{"formula": "epsilon-VO5P", "sg": "Cc", "case": "(110)-oriented surface", "xc": "r2SCAN meta-GGA", "remark": "may be polar", "γ_surf [J/m^2]": 1.20}
{"formula": "cubic perovskite TiBaO3", "xc": "r2SCAN meta-GGA", "ΔE_f [eV per atom]": -3.40, "lab value": "TiBaO3 (P4mm): formation enthalpy = -1659.8 kJ/mol (298 K)"}
{"formula": "GaZn2Sr2Si", "sg": "Fmmm", "xc": "r²SCAN+rVV10", "magnetic moment per atom [Bohr magnetons per atom]": 0.00}
{"formula": "BeCdSe2", "sg": "I-42d", "case": "temperature: 300", "xc": "r²SCAN+rVV10", "highest principal lattice thermal conductivity (LTC) at 300 K from an r2SCAN phonon BTE calculation [W/(m·K)]": 7.78, "directionally averaged lattice thermal conductivity κ_l at 300 K for a monoisotopic composition (Peierls–Boltzmann equation, r2SCAN) [W/(m·K)]": 7.50, "four-phonon contribution to the total scattering rate of heat-carrying phonons at 300 K (BTE, r2SCAN) [%]": 12.3, "phonon MFP at 50% of cumulative κ_L at 300 K from the Boltzmann transport equation with r2SCAN [nm]": 157.4, "phononic thermal conductivity κ_ph parallel to the crystallographic a axis at 300 K from the BTE at the r2SCAN level [W/(m·K)]": 7.78, "b-axis lattice thermal conductivity at 300 K from the Boltzmann transport equation with r2SCAN [W/(m·K)]": 7.78}
{"formula": "Hf2Ni3", "sg": "I4/mmm", "xc": "r²SCAN+rVV10, for the best-conducting or the mean polarisation", "remark": "above a zero of ε1 at 1.62 eV that is too damped to count", "lowest plasmon energy (best-conducting or mean polarization) [eV]": 12.56}
{"formula": "Nb2HfUC4", "sg": "R3m", "xc": "r2SCAN meta-GGA", "elastic shear modulus [GPa]": 157, "Young's modulus of elasticity [GPa]": 384}
{"formula": "Ti2In2O7", "sg": "Fd-3m", "xc": "r²SCANh", "ΔE_f [eV per atom]": -2.57}
{"formula": "CoHf2", "sg": "I4/mcm", "xc": "r2SCAN meta-GGA", "elastic shear modulus [GPa]": 41, "Young's modulus of elasticity [GPa]": 111}
{"formula": "Y2O2Se", "sg": "P-3m1", "case": "temperature: 300, mass of: Y, mass: 232.0", "xc": "Boltzmann equation in r²SCAN, with Y's mass set to 232", "average lattice thermal conductivity at 300 K (BTE, r2SCAN) with the atomic mass of one element changed [W/(m·K)]": 12.62, "phonon thermal conductivity κ_ph in the highest-κ direction at 300 K, from the Boltzmann equation with r2SCAN and a modified mass for one element [W/(m·K)]": 14.38, "κ_lat along the lowest-conductivity axis (T = 300 K, BTE, r²SCAN, mass of one atomic species changed) [W/(m·K)]": 9.11, "r2SCAN-BTE phonon thermal conductivity anisotropy factor (highest/lowest direction) at 300 K after changing the atomic mass of one element": 1.58, "mean phonon thermal conductivity of the isotopically pure crystal at 300 K from the Boltzmann transport equation in r2SCAN, with the mass of one element altered [W/(m·K)]": 12.77, "r²SCAN BTE mode-averaged phonon linewidth normalized by frequency at 300 K with mass substitution on one element [%]": 0.88}
{"formula": "BaAl3Si", "sg": "I4mm", "xc": "r2SCAN meta-GGA", "computed E_g [eV]": 0.00}
{"formula": "Sc5SbTe5", "sg": "Cm", "xc": "r2SCAN meta-GGA", "ΔE_f [eV per atom]": -1.35}
{"formula": "MgNa2GeTe4", "sg": "C2", "xc": "r²SCAN+rVV10", "density [g cm⁻³]": 4.32, "cohesive energy (E_coh) [eV per atom]": 2.97}